[LAK on r²SCAN geometries] a-Ga-Zn-O (cation ratio Ga:Zn = 1:5), Zn atom (bonded to 4 O; 3.79 Å from the defect) at an O vacancy (charge 0; the missing O was bonded to 4 Zn; nearest metals Zn at 1.6 Å, Zn at 1.7 Å, Zn at 1.7 Å, Zn at 2.0 Å and Zn at 3.1 Å) (remark: such values missed their lab check; a learned potential made the glass; the sign means little, as η is near 1): ⁶⁷Zn quadrupole coupling constant (C_Q) = 19.5 MHz
[HSE06 on r²SCAN geometries] a-InGaZnO (In:Ga:Zn = 2:1:3), Zn atom (with a share of the trapped electrons; neighbours O at 2.01, 2.04 and 2.14 Å; nearest metal In at 2.67 Å; 4.14 Å from the defect) at an O vacancy holding one H (charge -1; as H on metal; the missing O was bonded to 3 In; nearest metals In at 2.1 Å, In at 2.6 Å, In at 2.6 Å, Ga at 2.6 Å and Ga at 3.1 Å) (remark: such values missed their lab check; a learned potential made the glass; the structure isn't a minimum in HSE06; it may ionize in a larger cell; metals trap two of the electrons, and in HSE06 such forms are almost never as stable as charge +1; the sign means little, as η is near 1): ⁶⁷Zn quadrupole coupling constant (C_Q) = 13.2 MHz, electric-field-gradient (EFG) asymmetry η = 0.99
[LAK on r²SCAN geometries] a-In-Zn-O (cation ratio In:Zn = 1:2), Zn atom (bonded to 4 O; to 5 O without the defect; 3.92 Å from the defect) at an O vacancy (charge +2; the missing O was bonded to 2 In and 2 Zn; nearest metals Zn at 1.9 Å, In at 1.9 Å, Zn at 2.0 Å, In at 2.5 Å and Zn at 3.0 Å) (remark: such values missed their lab check; a learned potential made the glass): ⁶⁷Zn quadrupole coupling constant (C_Q) = 27.3 MHz
[LAK on r²SCAN geometries] a-In-Zn-O (cation ratio In:Zn = 1:3), Zn atom (bonded to 3 O; to 5 O without the defect; 1.85 Å from the defect) at an O vacancy holding one H (charge -1; as H on metal; the missing O was bonded to 1 In and 3 Zn; nearest metals In at 1.7 Å, Zn at 1.9 Å, Zn at 2.0 Å, Zn at 2.2 Å and Zn at 3.1 Å) (remark: such values missed their lab check; a learned potential made the glass; it may ionize in a larger cell; metals trap two of the electrons, and in HSE06 such forms are almost never as stable as charge +1): ⁶⁷Zn quadrupole coupling constant (C_Q) = -8.6 MHz
[LAK on r²SCAN geometries] a-InGaZnO (In:Ga:Zn = 1:3:6), Zn atom (bonded to 4 O; 3.66 Å from the defect) at an O vacancy holding one H (charge -1; as H on metal; the missing O was bonded to 1 Ga and 3 Zn; nearest metals Zn at 1.5 Å, Ga at 1.7 Å, Zn at 2.0 Å, Zn at 2.3 Å and Ga at 3.4 Å) (remark: such values missed their lab check; a learned potential made the glass; metals trap two of the electrons, and in HSE06 such forms are almost never as stable as charge +1; the sign means little, as η is near 1): ⁶⁷Zn quadrupole coupling constant (C_Q) = 21.3 MHz
[HSE06 on r²SCAN geometries] a-Ga-Zn-O (cation ratio Ga:Zn = 1:1), Zn atom (bonded to 5 O; to 4 O without the defect; 2.56 Å from the defect) at interstitial H (charge -1; as a hydroxyl; nearest metals Zn at 2.6 Å, Ga at 2.6 Å, Zn at 2.7 Å, Zn at 2.8 Å and Ga at 2.9 Å) (remark: such values missed their lab check; a learned potential made the glass; metals trap two of the electrons): ⁶⁷Zn quadrupole coupling constant (C_Q) = -22.8 MHz
[LAK on r²SCAN geometries] amorphous Ga-Zn oxide (Ga:Zn = 1:2), Zn atom (bonded to 4 O; 3.08 Å from the defect) at interstitial H (charge +1; as a hydroxyl; nearest metals Ga at 2.2 Å, Ga at 2.4 Å, Zn at 2.5 Å, Zn at 2.7 Å and Zn at 2.9 Å) (remark: such values missed their lab check; a learned potential made the glass): ⁶⁷Zn quadrupole coupling constant (C_Q) = 22.1 MHz
[HSE06 on r²SCAN geometries] a-In-Zn-O (cation ratio In:Zn = 1:5), Zn atom (bonded to 4 O; 2.35 Å from the defect) (the higher in coupling of 2 such) at interstitial H (charge -1; as a hydroxyl; nearest metals Zn at 2.3 Å, Zn at 2.3 Å, Zn at 2.6 Å, In at 2.6 Å and In at 2.6 Å) (remark: such values missed their lab check; a learned potential made the glass; metals trap two of the electrons, and in HSE06 such forms are almost never as stable as charge +1; the sign means little, as η is near 1): ⁶⁷Zn quadrupole coupling constant (C_Q) = -20.8 MHz